First-principles data

VHfS₄ [I-4, tetragonal] by PET-OMat-S (machine-learned potential) -> E_f -0.89 eV per atom
SrZrTi₂O₇ [C2, monoclinic], constrained to the CaZrTi₂O₇ lattice by optB86b-vdW -> orientationally averaged effective hole mass (harmonic average) 1.968 mₑ
La₂FeZnO₆ [R-3, rhombohedral] by MGGAC -> total magnetic moment per atom 0.40 μB/atom
ScInGaAlS₆ [R3, rhombohedral] by DFT-PBEsol -> lowest ω_opt(Γ) (< 0 if imaginary) 69.24 cm-1
LiCo₂IO₆ [R3, rhombohedral] by hybrid DFT (HSE06) -> D_calc 5.926 g/cm3, avg. NN distance rNN 1.935 Å, unit cell dimension a 5.128 Å, c-axis length 12.84 Å, mean distance between the cobalt site and the 6 closest atoms 1.913 Å
Mg₂Ta₂Sc [I4/mmm, tetragonal] by SevenNet-0 (machine-learned potential) -> volume 19.9 Å3/atom
TlYbF3 [Pm-3m] by r2SCAN+rVV10 -> E_f -3.58 eV per atom
HfZr2TiN2 [Pm] by SevenNet-l3i5 (machine-learned potential) -> E_f -1.27 eV per atom
HfN [P-62m], +1.5% biaxial strain in the (0001) plane by DFT (r2SCAN) -> (0001) out-of-plane strain -0.686 %
K2TlNbO4 [I-42m] by DD-r2SCANH -> calculated bandgap 6.16 eV
WMo₂TiSe₈ [P3m1, trigonal], +1.2% strain applied along the [11-20] axis by GFN1-xTB (tight binding) (remark: doubtful: it relaxed to a cell whose proportions differ from the given one's by over 8%) -> volume 19.7 Å3/atom
LaSbS [Pmmn, orthorhombic], constrained to the LaAsS lattice by DFT (LDA) -> calculated bandgap 0.00 eV
Ge₃SeTe₂ [Pmmn, orthorhombic], +2.4% strain applied along the [100] axis by DFT (r2SCAN) -> unit cell dimension a 4.256 Å, lattice parameter b 12.33 Å, c-axis length 6.028 Å, D_calc 5.798 g/cm3, avg. NN distance rNN 2.728 Å, mean lateral strain ε_lat -0.160 %
Rb₂Al₂BiAsH₂ [Pm, monoclinic], -2.4% strain along the [010] axis, no transverse cell relaxation by PET-MAD-S 1.6+D3(BJ) (machine-learned potential) -> E(ε) − E(0) 3.261 meV per atom, uniaxial tensile stress (negative in compression) -1.722 GPa
TiAlO₃ [R-3, rhombohedral] by mBEEF -> total magnetic moment per atom 0.20 μB/atom
NbCrF₆ [P4/mmm, tetragonal], constrained to the NbMoF₆ lattice by DFT (r2SCAN) -> total magnetic moment per atom 0.33 μB/atom
Hf₄Zr₂InBi₂ [Amm2, orthorhombic] by DFT-PBEsol -> volume 22.5 Å3/atom
TaVPd [P4mm, tetragonal], under 4.5 GPa pressure by r2SCAN+rVV10 -> DOS within ~0.2 eV of EF 0.851 states/eV per atom
Be₃Cd₃SeTe₅ [P3m1, trigonal] by hybrid DFT (HSE06) -> electron effective mass 0.18 mₑ
Ta₂V₂CrRh [P-1, triclinic] by PET-OMat-S (machine-learned potential) -> polycrystalline shear wave velocity 2.634 km/s, ΘD (elastic) 357.2 K
PuO [R-3m, rhombohedral], +1.6% strain applied along the [1-100] axis by DFT-PBEsol -> largest local spin magnetic moment μ_spin 4.226 Bohr magnetons, E(ε) − E(0) 2.560 meV per atom, uniaxial tensile stress (negative in compression) 3.220 GPa
HfMoN₂ [P-6m2, hexagonal], under 4 GPa pressure by DFT-PBEsol -> DOS within ~0.2 eV of EF 0.369 states/eV per atom
LaYAl₂O₆ [P-3m1, trigonal] by MACE-MPA-0 (machine-learned potential) -> Hill shear modulus 35.47 GPa, polycrystalline Young's modulus (Hill) 98.53 GPa, elastic stiffness constant C11 149.7 GPa, elastic stiffness constant C12 137.7 GPa, elastic stiffness constant C13 133.7 GPa, elastic stiffness constant C33 268.9 GPa
V₃NbMn₂ [P4/mmm, tetragonal] by SCAN+rVV10 -> DOS within ~0.2 eV of EF 0.656 states/eV per atom